Calculated properties

Q: What does r²SCAN+SOC give for Ta₂NbWC₃ in R3m?
A: The near-Fermi-level density of states (DOS, window half-width ≈ 0.2 eV) is 0.339 states/eV per atom.

Q: What does r²SCAN+SOC give for a Ti₃Ga(111) slab in Pm3̄m (6.9 Å film)?
A: The near-Fermi-level density of states (DOS, window half-width ≈ 0.2 eV) is 1.730 states/eV per atom.

Q: What does DFT-r2SCAN give for Au₄In₂Sb in R3̄m?
A: The near-Fermi-level density of states (DOS, window half-width ≈ 0.2 eV) is 0.394 states/eV per atom.

Task: estimate the DFT-PBEsol result for a (001) film of Sc₃Zr₂Co₂ (about 15 Å thick (on the ordered crystal's own axes), with Lu for the outermost Sc).
Answer: near-Fermi-level density of states (DOS, window half-width ≈ 0.2 eV) 1.286 states/eV per atom

Q: What does DFT (LDA) give for the (110) surface of VNi2Ga in P4/mmm (7.4 Å film)?
A: The near-Fermi-level density of states (DOS, window half-width ≈ 0.2 eV) is 0.873 states/eV per atom.

Task: estimate the DFT-HSE06 result for a (110) film of Hf₂Pt₃Pd (about 7 Å thick, with Au for the outermost Pd) (remark: doubtful).
Answer: near-Fermi-level density of states (DOS, window half-width ≈ 0.2 eV) 0.350 states/eV per atom

Task: estimate the DFT-r2SCAN result for CaSn₂Bi₂ in R3̄m.
Answer: near-Fermi-level density of states (DOS, window half-width ≈ 0.2 eV) 0.067 states/eV per atom

Q: What does DFT-PBEsol give for a (311) film of IrSn2 (about 8 Å thick, with Ge for the outermost Sn)?
A: The near-Fermi-level density of states (DOS, window half-width ≈ 0.2 eV) is 0.609 states/eV per atom.

Task: estimate the DFT-PBEsol result for Sc₃Cu₂Al in P4/mmm.
Answer: near-Fermi-level density of states (DOS, window half-width ≈ 0.2 eV) 0.661 states/eV per atom, arithmetic mean of the Voigt and Reuss shear moduli 47.69 GPa, Young's modulus (Voigt–Reuss–Hill average) 121.9 GPa, elastic stiffness constant C11 137.0 GPa, elastic stiffness constant C12 62.36 GPa and elastic stiffness constant C13 75.62 GPa

Q: What does DFT-PBEsol give for Pd₄CuAl₃ in P4/mmm (remark: doubtful)?
A: The near-Fermi-level density of states (DOS, window half-width ≈ 0.2 eV) is 0.321 states/eV per atom.

Q: What does DFT-HSE06 give for a ScPt₂In(110) slab in Fm3̄m (4.6 Å film) (remark: doubtful)?
A: The near-Fermi-level density of states (DOS, window half-width ≈ 0.2 eV) is 0.430 states/eV per atom.

Task: estimate the DFT-r2SCAN result for MgIn₈ in I4/mmm (remark: doubtful).
Answer: near-Fermi-level density of states (DOS, window half-width ≈ 0.2 eV) 0.385 states/eV per atom

Q: What does DFT (LDA) give for Nb₂WSi₂ in P4/mbm?
A: The near-Fermi-level density of states (DOS, window half-width ≈ 0.2 eV) is 0.573 states/eV per atom.

Q: What does rev-vdW-DF2 give for RhAl₈ in I4/mmm?
A: The near-Fermi-level density of states (DOS, window half-width ≈ 0.2 eV) is 0.477 states/eV per atom.

Task: estimate the r²SCAN+SOC result for the (10-11) surface of Ta7Ir6 in R-3m (4.5 Å film).
Answer: near-Fermi-level density of states (DOS, window half-width ≈ 0.2 eV) 1.093 states/eV per atom

Task: estimate the DFT-HSE06 result for an AuSn₂Sb(112̄0) slab in R3̄m (6.3 Å film).
Answer: near-Fermi-level density of states (DOS, window half-width ≈ 0.2 eV) 0.393 states/eV per atom

Task: estimate the r²SCAN+rVV10 result for V₃Fe₂ in P4/mmm (remark: doubtful).
Answer: near-Fermi-level density of states (DOS, window half-width ≈ 0.2 eV) 0.789 states/eV per atom, spin polarization ratio near the Fermi energy 20.68 % and maximum local spin moment 2.526 Bohr magnetons

Q: What does DFT-r2SCAN give for the (100) surface of RuPtNi2 in I-4m2 (5.4 Å film)?
A: The near-Fermi-level density of states (DOS, window half-width ≈ 0.2 eV) is 1.558 states/eV per atom.

Task: estimate the DFT-PBEsol result for an Au₅Zn₂(110) slab in C2/c (9.1 Å film).
Answer: near-Fermi-level density of states (DOS, window half-width ≈ 0.2 eV) 0.321 states/eV per atom

Q: What does DFT-HSE06 give for a Sc₂HfIn₃(110) slab in P4/mmm (4.5 Å film)?
A: The near-Fermi-level density of states (DOS, window half-width ≈ 0.2 eV) is 0.837 states/eV per atom.

Q: What does DFT-PBEsol give for VCr₂Mn₃ in P4/mmm?
A: The near-Fermi-level density of states (DOS, window half-width ≈ 0.2 eV) is 1.327 states/eV per atom, the arithmetic mean of the Voigt and Reuss shear moduli is 120.0 GPa, the Young's modulus (Voigt–Reuss–Hill average) is 315.7 GPa, the elastic stiffness constant C11 is 463.8 GPa, the elastic stiffness constant C12 is 196.1 GPa and the elastic stiffness constant C13 is 194.4 GPa.

Q: What does DFT-HSE06 give for the (010) surface of Sr2PtZn in P21/m (6.6 Å film)?
A: The near-Fermi-level density of states (DOS, window half-width ≈ 0.2 eV) is 0.372 states/eV per atom.

Q: What does DFT-HSE06 give for LaPdAuIn in R3m?
A: The near-Fermi-level density of states (DOS, window half-width ≈ 0.2 eV) is 0.544 states/eV per atom and the mean carrier speed at the Fermi energy is 5.860 10⁵ m/s.

Q: What does r²SCAN+SOC give for a Hf₂PdH₂(101) slab in I4/mmm (6.1 Å film)?
A: The near-Fermi-level density of states (DOS, window half-width ≈ 0.2 eV) is 0.619 states/eV per atom.

Task: estimate the DFT-HSE06 result for a Hf₂TaNbGe₂(100) slab in Immm (3.8 Å film).
Answer: near-Fermi-level density of states (DOS, window half-width ≈ 0.2 eV) 1.094 states/eV per atom

Task: estimate the DFT-HSE06 result for a PdCuSn₂(112̄0) slab in P3̄m1 (6.1 Å film).
Answer: near-Fermi-level density of states (DOS, window half-width ≈ 0.2 eV) 0.334 states/eV per atom

Q: What does optB88-vdW give for an ε-Au₃In(001) slab (15.4 Å film)?
A: The near-Fermi-level density of states (DOS, window half-width ≈ 0.2 eV) is 0.307 states/eV per atom.

Q: What does DFT-PBEsol give for a SrPdSb(112̄0) slab in P6̄m2 (4.5 Å film)?
A: The near-Fermi-level density of states (DOS, window half-width ≈ 0.2 eV) is 0.955 states/eV per atom.

Q: What does TASK give for a BaAuAgGe₂(100) slab in I4̄m2 (4.6 Å film)?
A: The near-Fermi-level density of states (DOS, window half-width ≈ 0.2 eV) is 0.544 states/eV per atom.

Q: What does DFT-PBEsol give for an YIrZn(100) slab in Cmcm (6.2 Å film)?
A: The near-Fermi-level density of states (DOS, window half-width ≈ 0.2 eV) is 0.455 states/eV per atom.

Task: estimate the DFT (LDA) result for a Sc₅ZrAu₄(101) slab in P4/mmm (9.8 Å film).
Answer: near-Fermi-level density of states (DOS, window half-width ≈ 0.2 eV) 1.225 states/eV per atom

Q: What does rVV10 give for ZrVTe₄ in P2/m (remark: doubtful)?
A: The near-Fermi-level density of states (DOS, window half-width ≈ 0.2 eV) is 0.590 states/eV per atom.